{"formula": "hexagonal In₄Lu₂O₉", "sg": "P6₃cm", "xc": "DFT-HSE06", "calculated Eg (direct) [eV]": 2.94}
{"formula": "triclinic HgMg₂I₆", "sg": "P1̄", "xc": "DFT-HSE06", "calculated Eg (direct) [eV]": 3.70, "calculated density [g/cm³]": 3.66, "energy above the convex hull of competing phases [meV per atom]": 19}
{"formula": "TiAs2O5", "sg": "P-421m", "xc": "DFT-HSE06", "calculated Eg (direct) [eV]": 4.50, "calculated electronic band gap Eg with SOC included [eV]": 4.49, "calculated density [g/cm³]": 2.33, "energy above the convex hull of competing phases [meV per atom]": 45}
{"formula": "rhombohedral Mo₂ZnLi₂O₈", "sg": "R3", "xc": "r2SCAN+U", "calculated Eg (direct) [eV]": 4.51}
{"formula": "orthorhombic Al₄O₉B₂", "sg": "Cmc2₁", "xc": "DFT-r2SCAN", "calculated Eg (direct) [eV]": 5.58}
{"formula": "tetragonal MgLi₂SiTe₄", "sg": "I4̄", "xc": "HSE06+D3", "calculated Eg (direct) [eV]": 2.71, "calculated electronic band gap Eg with SOC included [eV]": 2.23, "calculated density [g/cm³]": 4.20, "energy above the convex hull of competing phases [meV per atom]": 53}
{"formula": "trigonal ZnYAsS", "sg": "P3m1", "xc": "DFT-HSE06", "calculated Eg (direct) [eV]": 2.74, "calculated electronic band gap Eg with SOC included [eV]": 1.57, "calculated density [g/cm³]": 4.74, "energy above the convex hull of competing phases [meV per atom]": 3}
{"formula": "β-TiLi₂O₃", "sg": "C2/c", "xc": "DFT-HSE06", "calculated Eg (direct) [eV]": 4.96}
{"formula": "tetragonal ordered In₀.₅Al₀.₅P", "sg": "I4̄2d", "xc": "DFT-HSE06", "calculated Eg (direct) [eV]": 2.34, "experiment": "In0.5Al0.5P (alloy, F-43m): smallest direct gap = 2.61 eV (film, 6e+17 carriers per cm³, p-type cladding layer in laser structure, photoreflectance)"}
{"formula": "orthorhombic Zn₆As₃Br₂Cl", "sg": "Pbam", "xc": "DFT-HSE06", "calculated Eg (direct) [eV]": 2.49, "calculated electronic band gap Eg with SOC included [eV]": 2.48}
{"formula": "tetragonal ordered Hg₀.₅Zn₀.₅SnP₂", "sg": "I4̄", "xc": "DFT-HSE06", "calculated Eg (direct) [eV]": 1.09}
{"formula": "orthorhombic ReCuO₄", "sg": "Pnma", "xc": "DFT-HSE06", "calculated Eg (direct) [eV]": 1.87, "calculated electronic band gap Eg with SOC included [eV]": 1.78}
{"formula": "orthorhombic ordered In₀.₂₅Ga₀.₇₅Sb₀.₇₅As₀.₂₅", "sg": "Pmn2₁", "xc": "DFT-HSE06", "calculated Eg (direct) [eV]": 0.49, "calculated density [g/cm³]": 5.53}
{"formula": "In3AsSe3", "sg": "Pmn21", "xc": "DFT-HSE06", "calculated Eg (direct) [eV]": 1.01}
{"formula": "GeW2Se4S", "sg": "P3m1", "xc": "DFT-HSE06", "calculated Eg (direct) [eV]": 1.68, "calculated electronic band gap Eg with SOC included [eV]": 1.33}
{"formula": "Gd8Lu4Al17Si3O45N3", "sg": "P1", "xc": "DFT-HSE06", "calculated Eg (direct) [eV]": 4.90, "calculated electronic band gap Eg with SOC included [eV]": 4.89}
{"formula": "monoclinic Dy2O3", "sg": "C2/m", "xc": "DFT-HSE06", "remark": "4f levels left out", "calculated Eg (direct) [eV]": 5.76, "experiment": "Dy2O3 (Ia-3): band gap = 5.0 eV"}
{"formula": "monoclinic ReNbO₆", "sg": "P2₁", "xc": "DFT-HSE06", "calculated Eg (direct) [eV]": 3.48, "calculated electronic band gap Eg with SOC included [eV]": 3.21}
{"formula": "BaSi2Se5", "sg": "I-42d", "xc": "DFT-HSE06", "calculated Eg (direct) [eV]": 3.02, "calculated electronic band gap Eg with SOC included [eV]": 2.99}
{"formula": "Na2HfGeO5", "sg": "P4/nmm", "xc": "DFT-HSE06", "calculated Eg (direct) [eV]": 5.85}
{"formula": "Zn2PtO4", "sg": "P4122", "xc": "DFT-HSE06", "calculated Eg (direct) [eV]": 3.52, "calculated electronic band gap Eg with SOC included [eV]": 3.48}
{"formula": "PrAlO3", "sg": "R-3c", "xc": "DFT-HSE06", "remark": "4f levels left out", "calculated Eg (direct) [eV]": 5.50}
{"formula": "triclinic HfTmRbSe₄", "sg": "P1̄", "xc": "DFT-HSE06", "remark": "4f levels left out", "calculated Eg (direct) [eV]": 2.19}
{"formula": "LiInN", "sg": "P63/mmc", "xc": "DFT-HSE06", "calculated Eg (direct) [eV]": 1.62}
{"formula": "BaMg3Ga2Ge2O10Cl2", "sg": "P-1", "xc": "DFT-HSE06", "calculated Eg (direct) [eV]": 5.64, "calculated density [g/cm³]": 4.31, "energy above the convex hull of competing phases [meV per atom]": 29}
{"formula": "monoclinic MnCdSiO₅", "sg": "C2/c", "xc": "DFT-HSE06", "calculated Eg (direct) [eV]": 3.47}
{"formula": "Zn2HfO4", "sg": "R-3", "xc": "DFT-HSE06", "calculated Eg (direct) [eV]": 4.55, "calculated electronic band gap Eg with SOC included [eV]": 4.55, "calculated density [g/cm³]": 6.63, "energy above the convex hull of competing phases [meV per atom]": 134}
{"formula": "yavapaiite-type SrGeP₂O₈", "sg": "C2/m", "xc": "r2SCANh", "calculated Eg (direct) [eV]": 6.56, "calculated density [g/cm³]": 4.00, "energy above the convex hull of competing phases [meV per atom]": -24}
{"formula": "Ag2Al2SeS3", "sg": "C2", "xc": "DFT-HSE06", "calculated Eg (direct) [eV]": 2.90, "calculated electronic band gap Eg with SOC included [eV]": 2.88, "calculated density [g/cm³]": 4.16, "energy above the convex hull of competing phases [meV per atom]": 4}
{"formula": "rhombohedral CuBa₃KTe₄", "sg": "R3m", "xc": "DFT-HSE06", "calculated Eg (direct) [eV]": 1.72, "calculated electronic band gap Eg with SOC included [eV]": 1.49}
{"formula": "triclinic P₂O₃", "sg": "P1̄", "xc": "HSE06+D3", "calculated Eg (direct) [eV]": 1.86, "calculated density [g/cm³]": 2.64, "energy above the convex hull of competing phases [meV per atom]": 45, "experiment": "P2O3 (P21/m): density = 2.135 g/cm³ (294 K, dilatometry)"}
{"formula": "trigonal Gd₃KS₄F₂", "sg": "P3̄m1", "xc": "DFT-HSE06", "calculated Eg (direct) [eV]": 3.74, "calculated electronic band gap Eg with SOC included [eV]": 2.95}